Relaxed structures from a DFT study of a neutral Bi atom on Si's site in clean Si(001)-2×1, strained by −1.5% in its plane

They can include metastable forms and reference structures, such as a clean host or a free molecule. Learned potentials proposed many of the starting structures, and made any amorphous part.

A slab (BiH32Si223, net moment 1 μB), relaxed in r2SCAN+rVV10 with the first 64 atoms held:
256
Lattice="15.1441 0 0 0 15.1441 0 0 0 32.5" pbc="T T F"
H 1.122 1.893 6
H 2.664 1.893 6
H 4.908 1.893 6
H 6.45 1.893 6
H 8.694 1.893 6
H 10.236 1.893 6
H 12.48 1.893 6
H 14.022 1.893 6
H 1.122 5.679 6
H 2.664 5.679 6
H 4.908 5.679 6
H 6.45 5.679 6
H 8.694 5.679 6
H 10.236 5.679 6
H 12.48 5.679 6
H 14.022 5.679 6
H 1.122 9.465 6
H 2.664 9.465 6
H 4.908 9.465 6
H 6.45 9.465 6
H 8.694 9.465 6
H 10.236 9.465 6
H 12.48 9.465 6
H 14.022 9.465 6
H 1.122 13.251 6
H 2.664 13.251 6
H 4.908 13.251 6
H 6.45 13.251 6
H 8.694 13.251 6
H 10.236 13.251 6
H 12.48 13.251 6
H 14.022 13.251 6
Si 0 1.893 6.98
Si 3.786 1.893 6.98
Si 7.572 1.893 6.98
Si 11.358 1.893 6.98
Si 0 5.679 6.98
Si 3.786 5.679 6.98
Si 7.572 5.679 6.98
Si 11.358 5.679 6.98
Si 0 9.465 6.98
Si 3.786 9.465 6.98
Si 7.572 9.465 6.98
Si 11.358 9.465 6.98
Si 0 13.251 6.98
Si 3.786 13.251 6.98
Si 7.572 13.251 6.98
Si 11.358 13.251 6.98
Si 0 0 8.354
Si 3.786 0 8.354
Si 7.572 0 8.354
Si 11.358 0 8.354
Si 0 3.786 8.354
Si 3.786 3.786 8.354
Si 7.572 3.786 8.354
Si 11.358 3.786 8.354
Si 0 7.572 8.354
Si 3.786 7.572 8.354
Si 7.572 7.572 8.354
Si 11.358 7.572 8.354
Si 0 11.358 8.354
Si 3.786 11.358 8.354
Si 7.572 11.358 8.354
Si 11.358 11.358 8.354
Si 1.893 3.785 9.723
Si 5.679 3.784 9.73
Si 9.465 3.784 9.723
Si 13.252 3.785 9.73
Si 1.892 7.573 9.723
Si 5.679 7.574 9.73
Si 9.465 7.574 9.723
Si 13.252 7.573 9.73
Si 1.892 11.363 9.72
Si 5.68 11.36 9.731
Si 9.465 11.36 9.723
Si 13.253 11.362 9.728
Si 1.891 15.139 9.72
Si 5.679 15.142 9.73
Si 9.464 15.142 9.723
Si 13.253 15.14 9.728
Si 1.886 1.887 11.086
Si 5.678 1.891 11.107
Si 9.466 1.891 11.094
Si 13.258 1.887 11.101
Si 1.89 5.679 11.093
Si 5.676 5.679 11.105
Si 9.468 5.679 11.091
Si 13.254 5.679 11.107
Si 1.885 9.471 11.086
Si 5.678 9.467 11.107
Si 9.466 9.467 11.094
Si 13.258 9.471 11.101
Si 1.893 13.251 11.098
Si 5.679 13.251 11.111
Si 9.465 13.251 11.098
Si 13.251 13.251 11.111
Si 0.009 1.889 12.478
Si 3.768 1.878 12.462
Si 7.58 1.888 12.476
Si 11.36 1.878 12.462
Si 0.008 5.679 12.479
Si 3.775 5.679 12.473
Si 7.58 5.679 12.468
Si 11.353 5.679 12.473
Si 0.008 9.468 12.478
Si 3.768 9.481 12.462
Si 7.58 9.47 12.477
Si 11.359 9.48 12.463
Si 0.008 13.251 12.479
Si 3.779 13.252 12.48
Si 7.58 13.251 12.48
Si 11.35 13.251 12.48
Si 3.747 3.77 13.828
Si 7.582 3.788 13.844
Si 11.365 3.77 13.828
Si 3.753 7.589 13.828
Si 7.589 7.569 13.844
Si 11.371 7.589 13.828
Si 0.017 -0.001 13.856
Si 3.775 -0.001 13.857
Si 7.588 -0.001 13.858
Si 11.351 -0.001 13.857
Si 0.011 3.784 13.852
Si 0.017 7.574 13.853
Si 0.01 11.359 13.856
Si 3.768 11.36 13.857
Si 7.581 11.358 13.858
Si 11.344 11.36 13.857
Si 5.654 3.744 15.164
Si 9.483 3.744 15.217
Si 13.251 3.781 15.205
Si 5.662 7.614 15.163
Si 9.491 7.613 15.218
Si 13.259 7.577 15.206
Si 5.674 11.361 15.207
Si 13.249 11.361 15.207
Si 5.683 15.142 15.208
Si 13.257 15.141 15.207
Si 1.886 3.782 15.259
Si 1.894 7.577 15.259
Si 1.888 11.361 15.26
Si 9.461 11.361 15.259
Si 1.896 15.142 15.26
Si 9.47 15.141 15.258
Si 5.471 5.679 16.426
Si 9.668 5.678 16.502
Si 1.89 1.891 16.646
Si 5.669 1.887 16.582
Si 13.255 1.89 16.571
Si 1.869 5.68 16.643
Si 13.276 5.679 16.567
Si 1.889 9.468 16.647
Si 5.667 9.47 16.58
Si 13.255 9.469 16.572
Si 1.892 13.252 16.65
Si 5.678 13.251 16.58
Si 13.252 13.251 16.576
Si 9.474 1.886 16.653
Si 9.473 9.471 16.654
Si 9.467 13.251 16.651
Si 7.534 1.839 17.982
Si 3.816 1.886 17.991
Si 11.404 1.885 17.988
Si 15.106 1.891 17.988
Si 3.774 5.678 18.005
Bi 7.53 5.678 18.01
Si 11.449 5.677 18.005
Si 15.106 5.681 17.996
Si 3.815 9.474 17.992
Si 7.532 9.517 17.98
Si 11.403 9.476 17.988
Si 15.106 9.468 17.988
Si 3.822 13.251 17.99
Si 7.535 13.253 17.99
Si 11.397 13.25 17.989
Si 15.107 13.253 17.99
Si 15.065 0.001 19.368
Si 3.864 3.774 19.37
Si 11.44 3.772 19.368
Si 15.109 3.782 19.364
Si 3.82 7.585 19.367
Si 11.398 7.585 19.36
Si 15.066 7.578 19.369
Si 3.863 11.363 19.374
Si 7.536 11.382 19.379
Si 11.434 11.362 19.372
Si 15.107 11.359 19.364
Si 3.819 15.14 19.37
Si 7.495 15.12 19.386
Si 11.393 15.141 19.365
Si 7.546 3.565 19.54
Si 7.497 7.792 19.541
Si 1.867 0 20.631
Si 1.915 3.782 20.632
Si 1.869 7.575 20.633
Si 1.913 11.358 20.63
Si 9.49 11.355 20.639
Si 9.45 15.141 20.639
Si 9.536 3.755 20.696
Si 9.488 7.594 20.686
Si 13.221 0.001 20.851
Si 5.665 3.76 20.914
Si 13.283 3.784 20.855
Si 5.603 7.6 20.916
Si 13.222 7.577 20.855
Si 5.701 11.362 20.864
Si 13.279 11.359 20.852
Si 5.642 15.141 20.865
Si 1.895 1.89 21.986
Si 9.485 1.858 22.035
Si 1.894 5.678 21.974
Si 9.457 5.677 22
Si 1.896 9.469 21.987
Si 9.486 9.488 22.028
Si 9.463 13.247 21.981
Si 1.887 13.251 21.979
Si 5.661 1.866 22.315
Si 13.249 1.89 22.271
Si 5.682 5.68 22.294
Si 13.247 5.681 22.262
Si 5.662 9.494 22.316
Si 13.246 9.471 22.271
Si 5.673 13.251 22.281
Si 13.242 13.253 22.262
Si 0.1 1.777 23.527
Si 3.672 5.575 23.532
Si 11.257 5.582 23.529
Si 0.101 5.786 23.516
Si 7.679 5.785 23.546
Si 0.099 9.353 23.524
Si 3.669 13.147 23.533
Si 11.249 13.151 23.522
Si 0.091 13.359 23.519
Si 7.678 13.359 23.529
Si 7.674 1.769 23.554
Si 3.664 1.999 23.559
Si 11.279 2.001 23.572
Si 7.676 9.359 23.55
Si 3.665 9.6 23.562
Si 11.273 9.601 23.565
Si 10.38 0.005 24.292
Si 0.976 3.782 24.274
Si 8.55 3.776 24.288
Si 2.793 7.582 24.283
Si 10.387 7.59 24.28
Si 0.97 11.36 24.276
Si 8.558 11.362 24.29
Si 2.773 15.142 24.29
Si 3.185 3.798 25.033
Si 10.764 3.804 25.022
Si 0.576 7.566 25.013
Si 8.175 7.571 25.031
Si 3.174 11.381 25.044
Si 10.771 11.389 25.041
Si 0.559 15.135 25.021
Si 8.163 15.128 25.04

A slab (BiH32Si223, net moment 1 μB), relaxed in r2SCAN+rVV10 with the first 64 atoms held:
256
Lattice="15.1441 0 0 0 15.1441 0 0 0 32.5" pbc="T T F"
H 1.122 1.893 6
H 2.664 1.893 6
H 4.908 1.893 6
H 6.45 1.893 6
H 8.694 1.893 6
H 10.236 1.893 6
H 12.48 1.893 6
H 14.022 1.893 6
H 1.122 5.679 6
H 2.664 5.679 6
H 4.908 5.679 6
H 6.45 5.679 6
H 8.694 5.679 6
H 10.236 5.679 6
H 12.48 5.679 6
H 14.022 5.679 6
H 1.122 9.465 6
H 2.664 9.465 6
H 4.908 9.465 6
H 6.45 9.465 6
H 8.694 9.465 6
H 10.236 9.465 6
H 12.48 9.465 6
H 14.022 9.465 6
H 1.122 13.251 6
H 2.664 13.251 6
H 4.908 13.251 6
H 6.45 13.251 6
H 8.694 13.251 6
H 10.236 13.251 6
H 12.48 13.251 6
H 14.022 13.251 6
Si 0 1.893 6.98
Si 3.786 1.893 6.98
Si 7.572 1.893 6.98
Si 11.358 1.893 6.98
Si 0 5.679 6.98
Si 3.786 5.679 6.98
Si 7.572 5.679 6.98
Si 11.358 5.679 6.98
Si 0 9.465 6.98
Si 3.786 9.465 6.98
Si 7.572 9.465 6.98
Si 11.358 9.465 6.98
Si 0 13.251 6.98
Si 3.786 13.251 6.98
Si 7.572 13.251 6.98
Si 11.358 13.251 6.98
Si 0 0 8.354
Si 3.786 0 8.354
Si 7.572 0 8.354
Si 11.358 0 8.354
Si 0 3.786 8.354
Si 3.786 3.786 8.354
Si 7.572 3.786 8.354
Si 11.358 3.786 8.354
Si 0 7.572 8.354
Si 3.786 7.572 8.354
Si 7.572 7.572 8.354
Si 11.358 7.572 8.354
Si 0 11.358 8.354
Si 3.786 11.358 8.354
Si 7.572 11.358 8.354
Si 11.358 11.358 8.354
Si 1.893 0 9.725
Si 5.678 0 9.732
Si 9.466 0 9.725
Si 13.251 0 9.733
Si 1.893 3.784 9.727
Si 5.671 3.765 9.719
Si 9.473 3.765 9.712
Si 13.251 3.785 9.735
Si 1.894 7.572 9.728
Si 5.682 7.572 9.729
Si 9.463 7.572 9.721
Si 13.251 7.572 9.736
Si 1.893 11.36 9.727
Si 5.671 11.38 9.719
Si 9.473 11.379 9.712
Si 13.251 11.359 9.735
Si 1.891 1.892 11.1
Si 5.676 1.887 11.119
Si 9.469 1.887 11.106
Si 13.254 1.892 11.114
Si 1.889 5.678 11.1
Si 5.639 5.66 11.08
Si 9.506 5.66 11.067
Si 13.255 5.679 11.114
Si 1.889 9.466 11.1
Si 5.638 9.485 11.08
Si 9.505 9.484 11.067
Si 13.255 9.465 11.115
Si 1.891 13.253 11.1
Si 5.675 13.258 11.119
Si 9.469 13.257 11.105
Si 13.254 13.252 11.114
Si 7.579 5.476 12.346
Si 7.579 9.668 12.347
Si 0.008 1.891 12.487
Si 3.774 1.888 12.486
Si 7.58 1.866 12.485
Si 11.355 1.888 12.486
Si 0.008 5.677 12.49
Si 3.769 5.668 12.494
Si 11.358 5.669 12.495
Si 0.008 9.467 12.49
Si 3.769 9.476 12.494
Si 11.358 9.476 12.495
Si 0.008 13.253 12.487
Si 3.774 13.256 12.486
Si 7.58 13.278 12.485
Si 11.354 13.256 12.486
Si 0.01 0 13.865
Si 3.767 0 13.868
Si 7.582 0 13.879
Si 11.345 0 13.868
Si 7.589 3.733 13.884
Si 0.017 3.783 13.865
Si 3.767 3.777 13.868
Si 11.358 3.777 13.868
Si 0.01 7.572 13.863
Si 3.713 7.572 13.856
Bi 7.584 7.572 13.889
Si 11.396 7.572 13.859
Si 0.017 11.361 13.865
Si 3.767 11.368 13.868
Si 7.589 11.411 13.884
Si 11.358 11.368 13.868
Si 5.67 0 15.221
Si 13.25 0 15.219
Si 5.671 3.78 15.217
Si 13.261 3.782 15.222
Si 13.274 7.572 15.232
Si 5.671 11.365 15.217
Si 13.261 11.362 15.222
Si 1.887 0 15.272
Si 9.467 0 15.274
Si 1.892 3.783 15.275
Si 9.483 3.78 15.272
Si 1.862 7.572 15.285
Si 1.892 11.362 15.275
Si 9.483 11.365 15.272
Si 5.456 7.573 15.384
Si 9.682 7.572 15.44
Si 5.677 1.891 16.592
Si 13.254 1.89 16.589
Si 5.656 5.634 16.638
Si 13.256 5.673 16.591
Si 5.656 9.511 16.638
Si 13.256 9.472 16.591
Si 5.676 13.254 16.592
Si 13.254 13.254 16.588
Si 1.891 1.89 16.662
Si 9.469 1.89 16.666
Si 9.492 5.633 16.715
Si 1.89 5.673 16.666
Si 1.89 9.471 16.665
Si 9.492 9.511 16.714
Si 1.891 13.254 16.663
Si 9.468 13.254 16.666
Si 3.82 1.892 18.004
Si 7.535 1.894 18
Si 11.401 1.891 18.004
Si 15.107 1.892 18.003
Si 3.799 5.661 18.037
Si 7.536 5.681 18.018
Si 11.426 5.661 18.037
Si 15.107 5.674 18.009
Si 3.799 9.483 18.037
Si 7.536 9.464 18.017
Si 11.425 9.483 18.037
Si 15.107 9.47 18.009
Si 3.82 13.253 18.004
Si 7.534 13.25 18
Si 11.402 13.253 18.004
Si 15.106 13.252 18.003
Si 3.863 0 19.382
Si 7.538 0 19.375
Si 11.438 0 19.383
Si 15.11 0 19.378
Si 3.81 3.769 19.4
Si 7.495 3.78 19.386
Si 11.407 3.769 19.4
Si 15.066 3.781 19.386
Si 3.862 7.572 19.39
Si 7.539 7.572 19.39
Si 11.442 7.572 19.391
Si 15.109 7.572 19.377
Si 3.809 11.376 19.4
Si 7.495 11.364 19.386
Si 11.407 11.376 19.4
Si 15.066 11.363 19.386
Si 1.915 0 20.643
Si 9.488 -0.001 20.639
Si 9.445 3.784 20.646
Si 1.912 7.572 20.647
Si 9.493 7.571 20.648
Si 9.445 11.361 20.646
Si 1.861 3.778 20.658
Si 1.861 11.367 20.659
Si 5.71 0 20.863
Si 13.284 0 20.868
Si 5.65 3.783 20.87
Si 13.233 3.778 20.882
Si 5.706 7.572 20.871
Si 13.287 7.572 20.872
Si 5.65 11.361 20.87
Si 13.233 11.366 20.882
Si 1.889 1.885 22.002
Si 9.465 1.89 21.991
Si 1.892 5.679 21.997
Si 9.468 5.677 21.995
Si 1.892 9.465 21.994
Si 9.468 9.467 21.992
Si 1.889 13.259 22.004
Si 9.465 13.254 21.994
Si 5.681 1.89 22.28
Si 13.257 1.886 22.291
Si 5.68 5.677 22.282
Si 13.255 5.678 22.285
Si 5.68 9.467 22.281
Si 13.255 9.466 22.284
Si 5.681 13.254 22.28
Si 13.257 13.258 22.291
Si 3.686 1.78 23.539
Si 11.254 1.781 23.537
Si 7.677 2 23.537
Si 0.105 5.567 23.545
Si 7.677 5.566 23.538
Si 3.684 5.792 23.539
Si 11.257 5.79 23.539
Si 3.683 9.355 23.536
Si 11.257 9.357 23.537
Si 0.106 9.574 23.543
Si 7.677 9.575 23.535
Si 7.676 13.141 23.539
Si 3.687 13.368 23.541
Si 11.255 13.366 23.539
Si 0.105 1.995 23.552
Si 0.105 13.145 23.554
Si 2.807 3.786 24.283
Si 10.376 3.786 24.282
Si 0.987 7.57 24.29
Si 8.559 7.57 24.279
Si 2.808 11.362 24.283
Si 10.375 11.361 24.281
Si 0.995 15.142 24.301
Si 8.557 15.142 24.286
Si 3.212 0.003 25.04
Si 10.769 0.002 25.032
Si 0.596 3.784 25.033
Si 8.164 3.783 25.027
Si 3.201 7.575 25.032
Si 10.77 7.574 25.028
Si 0.597 11.355 25.033
Si 8.163 11.356 25.027

A slab (BiH32Si223, net moment 1 μB), relaxed in r2SCAN+rVV10 with the first 64 atoms held:
256
Lattice="15.1441 0 0 0 15.1441 0 0 0 32.5" pbc="T T F"
H 1.122 1.893 6
H 2.664 1.893 6
H 4.908 1.893 6
H 6.45 1.893 6
H 8.694 1.893 6
H 10.236 1.893 6
H 12.48 1.893 6
H 14.022 1.893 6
H 1.122 5.679 6
H 2.664 5.679 6
H 4.908 5.679 6
H 6.45 5.679 6
H 8.694 5.679 6
H 10.236 5.679 6
H 12.48 5.679 6
H 14.022 5.679 6
H 1.122 9.465 6
H 2.664 9.465 6
H 4.908 9.465 6
H 6.45 9.465 6
H 8.694 9.465 6
H 10.236 9.465 6
H 12.48 9.465 6
H 14.022 9.465 6
H 1.122 13.251 6
H 2.664 13.251 6
H 4.908 13.251 6
H 6.45 13.251 6
H 8.694 13.251 6
H 10.236 13.251 6
H 12.48 13.251 6
H 14.022 13.251 6
Si 0 1.893 6.98
Si 3.786 1.893 6.98
Si 7.572 1.893 6.98
Si 11.358 1.893 6.98
Si 0 5.679 6.98
Si 3.786 5.679 6.98
Si 7.572 5.679 6.98
Si 11.358 5.679 6.98
Si 0 9.465 6.98
Si 3.786 9.465 6.98
Si 7.572 9.465 6.98
Si 11.358 9.465 6.98
Si 0 13.251 6.98
Si 3.786 13.251 6.98
Si 7.572 13.251 6.98
Si 11.358 13.251 6.98
Si 0 0 8.354
Si 3.786 0 8.354
Si 7.572 0 8.354
Si 11.358 0 8.354
Si 0 3.786 8.354
Si 3.786 3.786 8.354
Si 7.572 3.786 8.354
Si 11.358 3.786 8.354
Si 0 7.572 8.354
Si 3.786 7.572 8.354
Si 7.572 7.572 8.354
Si 11.358 7.572 8.354
Si 0 11.358 8.354
Si 3.786 11.358 8.354
Si 7.572 11.358 8.354
Si 11.358 11.358 8.354
Si 1.893 0 9.726
Si 5.678 0 9.732
Si 9.466 0 9.725
Si 13.251 0 9.733
Si 1.893 3.784 9.727
Si 5.672 3.765 9.719
Si 9.473 3.765 9.712
Si 13.251 3.785 9.735
Si 1.893 7.572 9.728
Si 5.681 7.572 9.729
Si 9.462 7.572 9.722
Si 13.251 7.572 9.736
Si 1.893 11.36 9.727
Si 5.672 11.38 9.719
Si 9.473 11.379 9.712
Si 13.251 11.359 9.735
Si 1.891 1.892 11.1
Si 5.676 1.887 11.119
Si 9.469 1.887 11.105
Si 13.254 1.891 11.114
Si 1.889 5.678 11.1
Si 5.638 5.66 11.08
Si 9.505 5.66 11.067
Si 13.254 5.679 11.115
Si 1.889 9.466 11.1
Si 5.638 9.485 11.08
Si 9.505 9.484 11.067
Si 13.254 9.465 11.115
Si 1.891 13.253 11.101
Si 5.676 13.258 11.119
Si 9.469 13.257 11.106
Si 13.254 13.252 11.114
Si 7.579 5.476 12.347
Si 7.578 9.668 12.346
Si 0.008 1.891 12.487
Si 3.774 1.888 12.486
Si 7.58 1.867 12.485
Si 11.355 1.888 12.486
Si 0.008 5.677 12.49
Si 3.769 5.668 12.494
Si 11.358 5.669 12.495
Si 0.008 9.467 12.49
Si 3.769 9.476 12.494
Si 11.358 9.475 12.495
Si 0.008 13.253 12.487
Si 3.774 13.256 12.486
Si 7.58 13.277 12.485
Si 11.355 13.256 12.486
Si 0.017 0 13.865
Si 3.773 0 13.868
Si 7.589 0 13.878
Si 11.352 0 13.868
Si 7.582 3.733 13.884
Si 0.01 3.783 13.865
Si 3.76 3.777 13.868
Si 11.352 3.777 13.868
Si 0.018 7.572 13.863
Si 3.721 7.572 13.855
Bi 7.594 7.572 13.889
Si 11.403 7.572 13.86
Si 0.01 11.361 13.865
Si 3.76 11.368 13.868
Si 7.582 11.411 13.884
Si 11.352 11.368 13.868
Si 5.679 0 15.221
Si 13.258 0 15.219
Si 5.663 3.779 15.218
Si 13.253 3.783 15.222
Si 13.283 7.572 15.232
Si 5.663 11.365 15.218
Si 13.253 11.362 15.222
Si 1.895 0 15.272
Si 9.475 0 15.274
Si 1.884 3.783 15.275
Si 9.474 3.78 15.271
Si 1.872 7.572 15.284
Si 1.884 11.362 15.275
Si 9.474 11.364 15.271
Si 5.466 7.573 15.383
Si 9.693 7.571 15.442
Si 5.677 1.89 16.592
Si 13.254 1.89 16.588
Si 5.656 5.634 16.638
Si 13.256 5.673 16.592
Si 5.656 9.511 16.637
Si 13.256 9.472 16.591
Si 5.677 13.254 16.592
Si 13.254 13.254 16.589
Si 1.891 1.89 16.663
Si 9.469 1.89 16.666
Si 9.492 5.633 16.715
Si 1.89 5.673 16.665
Si 1.89 9.471 16.666
Si 9.492 9.511 16.715
Si 1.891 13.254 16.662
Si 9.469 13.254 16.666
Si 3.82 1.893 18.004
Si 7.535 1.892 18
Si 11.402 1.893 18.004
Si 15.106 1.891 18.003
Si 3.799 5.66 18.036
Si 7.536 5.682 18.018
Si 11.425 5.659 18.037
Si 15.107 5.676 18.008
Si 3.799 9.485 18.036
Si 7.535 9.462 18.018
Si 11.426 9.485 18.037
Si 15.107 9.468 18.008
Si 3.82 13.251 18.004
Si 7.535 13.252 18
Si 11.401 13.252 18.004
Si 15.107 13.254 18.003
Si 3.82 0 19.378
Si 7.495 0 19.38
Si 11.396 0 19.378
Si 15.066 0 19.383
Si 3.853 3.769 19.404
Si 7.538 3.78 19.381
Si 11.451 3.768 19.405
Si 15.109 3.781 19.381
Si 3.818 7.572 19.386
Si 7.495 7.572 19.395
Si 11.399 7.572 19.386
Si 15.067 7.572 19.382
Si 3.853 11.376 19.404
Si 7.538 11.364 19.382
Si 11.451 11.376 19.405
Si 15.11 11.363 19.381
Si 1.869 0.001 20.643
Si 9.444 0 20.639
Si 9.49 3.783 20.645
Si 1.867 7.573 20.647
Si 9.448 7.572 20.648
Si 9.49 11.36 20.645
Si 1.906 3.777 20.657
Si 1.906 11.366 20.657
Si 5.65 0 20.863
Si 13.224 0 20.868
Si 5.709 3.783 20.87
Si 13.292 3.778 20.882
Si 5.647 7.572 20.871
Si 13.227 7.572 20.872
Si 5.709 11.361 20.87
Si 13.292 11.367 20.882
Si 1.887 1.886 22.004
Si 9.465 1.89 21.994
Si 1.891 5.678 21.994
Si 9.467 5.677 21.992
Si 1.891 9.466 21.997
Si 9.467 9.467 21.995
Si 1.887 13.259 22.001
Si 9.465 13.254 21.991
Si 5.681 1.89 22.281
Si 13.257 1.886 22.291
Si 5.68 5.677 22.281
Si 13.255 5.678 22.284
Si 5.68 9.467 22.281
Si 13.255 9.466 22.285
Si 5.681 13.254 22.28
Si 13.258 13.259 22.291
Si 7.676 1.778 23.539
Si 3.685 2.003 23.54
Si 11.255 2.004 23.538
Si 3.683 5.569 23.537
Si 11.256 5.569 23.536
Si 0.106 5.789 23.543
Si 7.677 5.788 23.536
Si 0.105 9.353 23.545
Si 7.676 9.353 23.538
Si 3.683 9.578 23.538
Si 11.257 9.579 23.539
Si 3.684 13.144 23.538
Si 11.254 13.144 23.536
Si 7.677 13.363 23.537
Si 0.105 1.772 23.556
Si 0.106 13.369 23.554
Si 2.806 0.002 24.292
Si 10.372 0.002 24.285
Si 0.985 3.782 24.287
Si 8.556 3.783 24.282
Si 2.804 7.574 24.285
Si 10.376 7.574 24.28
Si 0.985 11.359 24.286
Si 8.556 11.358 24.281
Si 3.199 3.788 25.028
Si 10.768 3.787 25.027
Si 0.593 7.57 25.036
Si 8.164 7.57 25.026
Si 3.199 11.361 25.028
Si 10.768 11.362 25.027
Si 8.161 15.142 25.032
Si 0.598 15.142 25.054
